{"compound": "rhombohedral GaAl4P2As3", "space_group": "R3m", "method": "OFR2", "hole mass (harmonic mean over directions) [m_e]": 0.256}
{"compound": "rhombohedral Ca4N2ClI", "space_group": "R-3m", "method": "r2SCAN meta-GGA", "hole mass (harmonic mean over directions) [m_e]": 0.787}